Relaxed structures from a DFT study of C on N's site in GaAl7N8 (Cm)

They can include metastable forms and reference structures, such as a clean host or a free molecule. Learned potentials proposed many of the starting structures, and made any amorphous part.

A periodic cell (Al28CGa4N31, charge +3), relaxed in r2SCAN with forces of up to 0.43 eV/Å left:
64
Lattice="-5.0094 -6.2314 -5.3961 5.0094 -6.2314 5.3961 -5.0098 -6.2314 5.3975" pbc="T T T"
Al -5.045 -7.788 -2.704
Al -2.577 -9.434 -1.864
N -4.416 -9.348 -1.865
Al -2.674 -6.161 -1.892
N -4.491 -6.204 -1.804
C -1.597 -7.591 -0.801
N -1.812 -9.066 -0.139
N -6.917 -12.445 0.045
Al -5.008 -12.437 0.009
N -1.957 -12.386 -0.006
Ga -0.003 -12.44 0.006
N -6.965 -9.334 0.027
Ga -5.042 -9.335 -0.018
N -1.908 -3.052 0.009
Al -7.52 -10.883 0.928
N -4.398 -10.886 0.915
N 0.607 -10.859 0.926
N -4.464 -7.731 0.931
N 0.511 -4.727 0.863
N 0.616 -1.588 0.939
Al -2.543 -10.92 0.956
Al -2.655 -7.827 1.009
N 0.696 -7.845 0.979
Al -2.613 -4.324 1.096
Al -4.891 -13.997 2.728
N -1.91 -14.002 2.693
Al -4.995 -10.875 2.714
N -1.893 -10.823 2.684
Al -0.019 -10.841 2.687
Al -5.037 -7.765 2.745
Al 0.017 -7.768 2.708
N -1.905 -7.738 2.687
Al -0.019 -4.701 2.678
N -1.903 -4.649 2.733
N -6.916 -10.9 2.758
N -6.815 -13.991 3.008
N -4.294 -12.412 3.488
N -4.377 -15.582 3.584
Al -2.493 -15.536 3.638
Al -2.436 -12.417 3.584
N -4.42 -9.319 3.606
Al -2.53 -9.31 3.608
N 0.607 -9.326 3.578
Al 2.494 -9.307 3.608
N -4.392 -6.214 3.575
Al -2.51 -6.199 3.624
N 0.577 -6.214 3.61
Al 2.474 -6.225 3.591
Ga -4.892 -12.638 5.28
Al -4.887 -15.543 5.392
N -1.908 -12.443 5.396
Al -0.034 -12.434 5.404
Al -5.012 -9.357 5.393
N -1.986 -9.334 5.433
Ga -0.034 -9.313 5.388
Al -2.543 -7.761 6.237
Al -2.453 -13.997 6.339
Al -2.563 -10.93 6.279
N 0.621 -10.925 6.317
N 0.593 -7.74 6.321
Al 2.49 -7.709 6.303
N -1.898 -13.998 8.135
N -1.922 -10.911 8.069
Al -0.016 -10.902 8.122

A periodic cell (Al56CGa8N63, charge +3), relaxed in r2SCAN with forces of up to 0.36 eV/Å left:
128
Lattice="-10.0192 -6.2314 0.0014 10.0192 -6.2314 -0.0014 -0.0004 -6.2314 10.7936" pbc="T T T"
Al -0.002 -9.358 0.022
Ga 5.006 -9.355 0.017
N -1.904 -9.349 -0.001
N -6.922 -6.234 0.003
Al -5.017 -6.235 0.003
Ga -0.011 -6.221 0.024
N 3.106 -6.232 0.003
Al 5.013 -6.225 0.019
N 8.069 -6.233 0.004
N -1.898 -3.115 0.01
Al 0.001 -3.112 0.004
Ga 4.999 -3.117 0.003
Al -2.505 -10.905 0.902
N 0.622 -10.88 0.916
Al 2.508 -10.904 0.883
Al -7.513 -7.793 0.89
N -4.4 -7.757 0.917
Al -2.508 -7.792 0.901
N 0.608 -7.822 0.919
Al 2.503 -7.785 0.904
N 5.62 -7.758 0.924
Al 7.513 -7.793 0.901
N -4.398 -4.712 0.923
Al -2.506 -4.669 0.904
Al 2.506 -4.68 0.901
N 5.625 -4.703 0.92
N 0.615 -4.637 0.916
N 0.617 -1.59 0.931
N -1.888 -10.916 2.701
Al -0.001 -10.883 2.667
N 3.107 -10.898 2.7
N -6.901 -7.796 2.71
Al -4.991 -7.796 2.686
N -1.905 -7.787 2.697
Al -0.008 -7.783 2.693
N 3.092 -7.786 2.699
Al 4.988 -7.786 2.691
N 8.116 -7.79 2.706
Al -5.008 -4.662 2.682
N -1.904 -4.662 2.706
Al -0.005 -4.686 2.671
N 3.102 -4.683 2.693
Al 4.999 -4.688 2.677
Al -0.016 -1.569 2.688
Al 2.497 -12.461 3.469
N -4.397 -6.224 3.546
Al -2.536 -12.465 3.568
N 0.62 -12.461 3.604
Al -7.482 -9.366 3.588
N -4.392 -9.362 3.554
Al -2.499 -9.351 3.565
N 0.603 -9.347 3.564
Al 2.501 -9.333 3.588
N 5.576 -9.344 3.594
Al 7.463 -9.342 3.565
Al -2.491 -6.228 3.59
N 0.572 -6.226 3.603
Al 2.483 -6.233 3.588
N 5.607 -6.234 3.556
N 0.632 -3.115 3.561
Al -0.134 -12.253 5.268
Ga 4.931 -12.343 5.317
Al -4.905 -9.468 5.322
Ga -0.143 -3.356 5.255
N -1.948 -12.454 5.387
N -6.818 -9.41 5.36
N 8.009 -9.354 5.389
N -2.011 -9.344 5.402
Ga -0.042 -9.303 5.386
N 3.092 -9.34 5.391
Al 5 -9.325 5.39
Al -0.019 -6.261 5.398
Ga 4.981 -6.252 5.388
N -1.941 -6.235 5.407
N 3.033 -6.235 5.392
C 1.493 -13.83 6.205
Al -2.54 -14.015 6.311
N 0.309 -13.98 6.338
Al -7.504 -10.911 6.304
N -4.395 -10.915 6.338
Al -2.529 -10.909 6.33
N 0.622 -10.941 6.305
N 5.586 -10.86 6.321
Al 7.474 -10.923 6.318
Al -6.626 -7.833 6.313
N -4.575 -7.833 6.318
Al -2.56 -7.776 6.302
N 0.594 -7.761 6.327
Al 2.49 -7.775 6.31
N 5.605 -7.823 6.322
N 0.608 -4.707 6.318
Al 2.492 -10.792 6.358
N -1.955 -14.016 8.114
N -6.923 -10.897 8.094
Al -5.024 -10.913 8.111
N -1.893 -10.922 8.097
Al -0.007 -10.91 8.115
N 3.098 -10.912 8.099
Al 5.002 -10.901 8.114
N 8.107 -10.899 8.091
Al 10.003 -10.907 8.104
N -1.949 -7.786 8.086
Al -0.027 -7.788 8.101
N 3.092 -7.795 8.094
Al 4.99 -7.79 8.103
N 3.203 -14.023 8.155
Al 5.116 -14.025 8.232
Al -0.131 -14.022 8.331
Al -2.533 -15.594 9.01
N 0.592 -15.575 8.993
Al 2.503 -15.585 8.995
Al -7.513 -12.465 8.995
N -4.442 -12.465 8.998
N 0.63 -12.473 8.954
Al 2.529 -12.47 9.011
Al -2.557 -12.448 9.007
N 5.623 -12.434 9.018
Al 7.521 -12.448 9.007
N -4.36 -9.383 8.981
Al -2.472 -9.364 9.01
N 0.577 -9.348 8.988
Al 2.482 -9.333 9.003
N 5.607 -9.348 8.957
N 0.606 -6.231 8.95
N 3.052 -15.576 10.789
N -1.96 -12.461 10.789
N 3.046 -9.352 10.791
Ga -0.005 -6.239 10.792

A periodic cell (Al28CGa4N31, charge +3, atomic moments summing to 1.2 μB), relaxed in r2SCAN with forces of up to 0.16 eV/Å left:
64
Lattice="-5.0094 -6.2314 -5.3961 5.0094 -6.2314 5.3961 -5.0098 -6.2314 5.3975" pbc="T T T"
Al -5.036 -7.806 -2.739
N -4.374 -9.328 -1.854
Al -2.672 -6.289 -1.908
N -4.539 -6.203 -1.86
Al -2.482 -9.36 -1.791
Al -7.489 -9.349 -1.81
Al -2.461 -3.146 -1.785
Ga -4.963 -9.327 -0.052
N -6.886 -12.456 0.021
Al -4.99 -12.428 0.017
N -1.797 -9.475 -0.034
N -6.935 -9.325 0.022
N -1.916 -3.194 0.02
C -3.07 -6.812 0.335
N -4.21 -7.506 0.786
Al -7.467 -10.928 0.927
N -4.392 -10.874 0.924
Al -2.498 -10.945 0.899
N 0.676 -10.895 0.914
N 0.393 -7.831 0.927
N 0.615 -4.618 0.931
N 0.618 -1.598 0.907
Al -1.708 -8.02 1.034
Al -2.656 -4.607 1.009
N -6.916 -14.025 2.727
Al -5.013 -14.023 2.689
N -1.902 -14.047 2.681
Al -5.016 -10.89 2.698
N -1.898 -10.88 2.687
Al -0.007 -10.851 2.652
Al -4.951 -7.739 2.712
N -1.891 -4.697 2.7
Al 0.007 -4.672 2.71
N -6.913 -10.966 2.764
N -1.801 -7.82 2.827
Al 0.085 -7.767 2.861
N -4.373 -12.458 3.515
Al -2.457 -12.47 3.503
N -4.369 -15.574 3.558
Al -2.523 -9.363 3.619
N 0.669 -9.354 3.569
N -4.425 -9.325 3.57
N -4.36 -6.207 3.552
Al -2.47 -6.24 3.627
N 0.643 -6.191 3.62
Al 2.537 -6.224 3.606
Al -4.916 -15.709 5.306
Al -0.148 -12.299 5.298
N -2.044 -12.465 5.395
Ga -4.513 -12.416 5.358
Al -5.017 -9.336 5.388
N -1.967 -9.34 5.405
Ga -0.032 -9.271 5.38
N 3.073 -6.27 5.4
Ga -4.998 -6.247 5.398
Al -2.504 -14.055 6.333
N 0.493 -10.869 6.307
Al -2.503 -7.778 6.296
Al 2.5 -7.816 6.292
N 0.615 -7.725 6.318
Al -2.481 -10.845 6.352
N -1.863 -14.028 8.075
N -1.895 -10.909 8.113
Al -0.018 -10.896 8.111

A periodic cell (Al28CGa4N31, charge +3), relaxed in HSE06 with forces of up to 0.37 eV/Å left:
64
Lattice="-5.0094 -6.2314 -5.3961 5.0094 -6.2314 5.3961 -5.0098 -6.2314 5.3975" pbc="T T T"
Al -4.983 -7.781 -2.71
Al -2.483 -6.22 -1.91
N -4.356 -9.334 -1.845
Al -2.443 -9.342 -1.813
N -4.367 -6.213 -1.797
Al -2.479 -3.128 -1.788
Ga -5.132 -9.567 -0.153
Ga -9.992 -12.455 0.018
Al -4.969 -12.465 0.019
N -6.87 -12.447 0.003
N -1.917 -12.444 -0.005
N -1.772 -9.382 -0.048
N -7.015 -9.328 -0.012
N -1.86 -3.101 -0.006
C -3.535 -7.594 0.814
Al -7.489 -10.923 0.909
N -4.361 -10.901 0.914
Al -2.451 -10.879 0.895
N 0.666 -10.887 0.923
Al -1.6 -7.806 0.903
N 0.466 -7.806 0.907
N -4.704 -7.734 0.934
Al -2.468 -4.573 0.942
N 0.626 -4.619 0.91
N 0.651 -1.573 0.922
N -6.881 -14.008 2.704
Al -4.98 -14.012 2.686
N -1.864 -14 2.693
N -6.872 -10.892 2.702
Al -4.977 -10.871 2.685
N -1.87 -10.883 2.694
Al 0.026 -10.868 2.671
N -1.78 -7.773 2.748
N -1.864 -4.667 2.691
Al 0.036 -4.674 2.676
Al 0.124 -7.769 2.824
Al -5.13 -7.773 2.93
N -4.37 -15.582 3.534
Al -2.494 -15.552 3.545
N -4.38 -12.437 3.521
Al -2.498 -12.445 3.548
N 0.661 -9.362 3.582
N -4.392 -9.318 3.595
Al -2.47 -9.329 3.587
N -4.36 -6.229 3.552
Al -2.448 -6.224 3.601
N 0.635 -6.183 3.622
Al 2.517 -6.177 3.607
Al -4.88 -15.675 5.31
Ga -5.024 -12.332 5.307
Al -0.134 -12.228 5.25
N -1.959 -12.44 5.379
Al -4.965 -9.321 5.414
N -1.924 -9.34 5.392
Ga 0.019 -9.309 5.404
Al -2.551 -13.991 6.292
Al -2.506 -10.868 6.304
N 0.669 -10.949 6.291
Al -2.469 -7.775 6.287
Al 2.542 -7.761 6.295
N 0.651 -7.748 6.316
N -1.963 -14.001 8.097
N -1.869 -10.895 8.072
Al 0.023 -10.911 8.078

A periodic cell (Al28CGa4N31, charge +3, net moment 2 μB), relaxed in HSE06 with forces of up to 0.40 eV/Å left:
64
Lattice="-5.0094 -6.2314 -5.3961 5.0094 -6.2314 5.3961 -5.0098 -6.2314 5.3975" pbc="T T T"
Al -5.037 -7.806 -2.738
Al -2.674 -6.285 -1.92
N -4.537 -6.199 -1.862
Al -2.481 -9.351 -1.789
Al -7.488 -9.347 -1.806
N -4.377 -9.327 -1.847
Al -2.461 -3.147 -1.785
N -6.886 -12.456 0.015
Al -4.989 -12.427 0.017
N -1.794 -9.478 -0.034
N -6.932 -9.325 0.022
Ga -4.966 -9.329 -0.046
N -1.916 -3.196 0.02
C -3.082 -6.826 0.347
N -4.221 -7.512 0.787
Al -7.464 -10.927 0.923
N -4.392 -10.872 0.923
Al -2.496 -10.948 0.896
N 0.678 -10.899 0.911
N 0.39 -7.832 0.925
N 0.616 -4.619 0.932
N 0.618 -1.599 0.908
Al -1.709 -8.027 1.037
Al -2.657 -4.598 1.013
Al -0.008 -10.848 2.649
N -6.916 -14.019 2.725
Al -5.011 -14.022 2.687
N -1.903 -14.047 2.68
Al -5.014 -10.889 2.698
N -1.9 -10.879 2.683
Al -4.956 -7.742 2.712
N -1.891 -4.692 2.698
Al 0.01 -4.67 2.71
N -6.913 -10.966 2.762
N -1.799 -7.823 2.829
Al 0.09 -7.766 2.861
N -4.374 -12.458 3.517
Al -2.456 -12.467 3.5
N -4.369 -15.575 3.554
Al -2.524 -9.365 3.621
N 0.668 -9.356 3.573
N -4.426 -9.323 3.572
N -4.362 -6.211 3.552
Al -2.469 -6.238 3.619
N 0.642 -6.189 3.621
Al 2.537 -6.223 3.608
Al -4.911 -15.71 5.304
Al -0.151 -12.3 5.297
N -2.051 -12.463 5.395
Ga -4.511 -12.42 5.362
Al -5.016 -9.339 5.388
N -1.966 -9.338 5.405
Ga -0.033 -9.27 5.382
N 3.078 -6.271 5.399
Ga -4.995 -6.249 5.397
Al -2.495 -14.057 6.333
N 0.496 -10.869 6.305
Al -2.502 -7.778 6.293
Al 2.502 -7.815 6.289
N 0.616 -7.725 6.316
Al -2.479 -10.84 6.356
N -1.867 -14.028 8.077
N -1.896 -10.904 8.118
Al -0.018 -10.898 8.109

A periodic cell (Al28CGa4N31, charge +3), relaxed in DD-RSH-CAM with forces of up to 0.36 eV/Å left:
64
Lattice="-5.0094 -6.2314 -5.3961 5.0094 -6.2314 5.3961 -5.0098 -6.2314 5.3975" pbc="T T T"
Al -4.984 -7.779 -2.712
Al -2.487 -6.217 -1.922
N -4.356 -9.331 -1.846
Al -2.441 -9.344 -1.814
N -4.369 -6.208 -1.801
Al -2.481 -3.125 -1.788
Ga -5.129 -9.566 -0.155
N -1.767 -9.392 -0.051
Ga -9.991 -12.457 0.019
Al -4.969 -12.466 0.019
N -6.872 -12.445 0.005
N -1.917 -12.447 -0.009
N -7.011 -9.327 -0.013
N -1.86 -3.101 -0.006
C -3.551 -7.612 0.823
Al -7.493 -10.919 0.908
N -4.361 -10.901 0.908
Al -2.451 -10.886 0.894
N 0.666 -10.889 0.92
Al -1.616 -7.823 0.914
N 0.465 -7.809 0.909
N -4.709 -7.725 0.932
N 0.625 -4.616 0.911
N 0.652 -1.572 0.924
Al -2.474 -4.565 0.951
N -6.88 -14.009 2.704
Al -4.979 -14.01 2.68
N -1.865 -14.001 2.695
N -6.871 -10.886 2.699
Al -4.976 -10.874 2.68
N -1.869 -10.882 2.693
Al 0.025 -10.864 2.666
N -1.863 -4.666 2.699
Al 0.038 -4.67 2.675
N -1.773 -7.778 2.758
Al 0.123 -7.772 2.823
Al -5.128 -7.769 2.935
N -4.373 -15.581 3.537
Al -2.499 -15.551 3.548
N -4.377 -12.438 3.516
Al -2.497 -12.443 3.548
N 0.662 -9.363 3.582
N -4.395 -9.319 3.592
Al -2.471 -9.331 3.593
N -4.361 -6.227 3.553
Al -2.449 -6.227 3.603
N 0.631 -6.183 3.619
Al 2.512 -6.179 3.605
Al -0.129 -12.216 5.247
Al -4.881 -15.675 5.313
Ga -4.998 -12.346 5.313
N -1.953 -12.437 5.378
Al -4.963 -9.319 5.414
N -1.924 -9.341 5.395
Ga 0.02 -9.303 5.404
Al -2.544 -13.99 6.291
Al -2.507 -10.868 6.304
N 0.666 -10.941 6.29
Al -2.469 -7.777 6.288
Al 2.543 -7.76 6.296
N 0.654 -7.746 6.314
N -1.958 -14.001 8.097
N -1.87 -10.898 8.072
Al 0.022 -10.911 8.075

A periodic cell (Al28CGa4N31, charge +3, net moment 2 μB), relaxed in DD-RSH-CAM with forces of up to 0.12 eV/Å left:
64
Lattice="-5.0094 -6.2314 -5.3961 5.0094 -6.2314 5.3961 -5.0098 -6.2314 5.3975" pbc="T T T"
Al -5.034 -7.808 -2.74
Al -2.679 -6.283 -1.941
N -4.536 -6.198 -1.865
Al -2.482 -9.351 -1.788
Al -7.492 -9.343 -1.805
N -4.376 -9.327 -1.848
Al -2.465 -3.15 -1.783
N -6.889 -12.458 0.014
Al -4.989 -12.426 0.018
N -1.789 -9.477 -0.032
N -6.933 -9.326 0.02
Ga -4.964 -9.33 -0.047
N -1.916 -3.194 0.022
C -3.107 -6.868 0.375
N -4.253 -7.523 0.793
Al -7.466 -10.925 0.919
N -4.389 -10.875 0.922
Al -2.495 -10.947 0.895
N 0.679 -10.898 0.911
N 0.385 -7.831 0.924
N 0.62 -4.619 0.932
N 0.618 -1.598 0.906
Al -1.703 -8.03 1.041
Al -2.663 -4.584 1.023
Al -0.006 -10.846 2.647
N -6.913 -14.02 2.724
Al -5.006 -14.017 2.684
N -1.899 -14.047 2.679
Al -5.011 -10.891 2.695
N -1.897 -10.878 2.683
Al -4.962 -7.741 2.719
N -1.89 -4.688 2.7
Al 0.013 -4.668 2.707
N -6.911 -10.964 2.758
N -1.797 -7.825 2.831
Al 0.09 -7.769 2.856
N -4.369 -12.455 3.514
Al -2.457 -12.467 3.495
N -4.372 -15.574 3.554
Al -2.523 -9.364 3.622
N 0.669 -9.354 3.571
N -4.427 -9.325 3.573
N -4.363 -6.213 3.552
Al -2.471 -6.237 3.616
N 0.639 -6.191 3.619
Al 2.533 -6.221 3.61
Al -4.908 -15.708 5.307
Al -0.144 -12.298 5.299
N -2.053 -12.459 5.396
Ga -4.487 -12.423 5.361
Al -5.013 -9.342 5.392
N -1.964 -9.337 5.404
Ga -0.031 -9.27 5.38
N 3.077 -6.269 5.399
Ga -4.993 -6.247 5.398
Al -2.481 -14.06 6.334
N 0.497 -10.865 6.306
Al -2.504 -7.781 6.292
Al 2.501 -7.808 6.289
N 0.616 -7.725 6.313
Al -2.481 -10.831 6.359
N -1.871 -14.029 8.08
N -1.894 -10.904 8.118
Al -0.018 -10.9 8.109

A periodic cell (Al28CGa4N31, charge +3), relaxed in r2SCAN with forces of up to 1.17 eV/Å left:
64
Lattice="-5.0094 -6.2314 -5.3961 5.0094 -6.2314 5.3961 -5.0098 -6.2314 5.3975" pbc="T T T"
Al -4.984 -7.776 -2.708
Al -2.481 -6.22 -1.908
N -4.355 -9.33 -1.844
Al -2.444 -9.347 -1.814
N -4.365 -6.212 -1.795
Al -2.479 -3.123 -1.791
Ga -5.131 -9.559 -0.149
N -1.77 -9.396 -0.052
Ga -9.993 -12.459 0.015
Al -4.969 -12.464 0.018
N -6.87 -12.446 0.008
N -1.918 -12.447 -0.009
N -7.015 -9.325 -0.008
N -1.858 -3.099 -0.01
C -3.51 -7.602 0.808
Al -7.49 -10.922 0.913
N -4.359 -10.897 0.912
Al -2.453 -10.886 0.896
N 0.665 -10.89 0.924
Al -1.619 -7.814 0.906
N 0.471 -7.806 0.907
N -4.682 -7.716 0.926
Al -2.468 -4.571 0.946
N 0.618 -4.62 0.907
N 0.653 -1.572 0.925
N -6.878 -14.012 2.708
Al -4.979 -14.012 2.684
N -1.866 -13.998 2.696
N -6.868 -10.887 2.704
Al -4.976 -10.868 2.685
N -1.872 -10.886 2.695
Al 0.024 -10.873 2.672
N -1.861 -4.667 2.699
Al 0.037 -4.671 2.678
N -1.779 -7.774 2.758
Al 0.122 -7.771 2.816
Al -5.124 -7.768 2.911
N -4.372 -15.581 3.538
Al -2.496 -15.551 3.547
N -4.385 -12.437 3.523
N -4.359 -6.226 3.549
Al -2.502 -12.445 3.558
N 0.661 -9.363 3.578
N -4.39 -9.314 3.587
Al -2.473 -9.331 3.589
Al -2.453 -6.224 3.607
N 0.633 -6.184 3.619
Al 2.514 -6.18 3.603
Al -4.879 -15.672 5.317
Ga -5.063 -12.335 5.308
Al -0.123 -12.236 5.26
N -1.952 -12.441 5.38
Al -4.963 -9.317 5.408
N -1.927 -9.342 5.394
Ga 0.019 -9.309 5.403
Al -2.554 -13.983 6.287
Al -2.512 -10.876 6.299
N 0.671 -10.946 6.293
Al -2.468 -7.775 6.292
Al 2.543 -7.764 6.296
N 0.653 -7.748 6.315
N -1.961 -14 8.09
N -1.872 -10.898 8.068
Al 0.022 -10.91 8.076
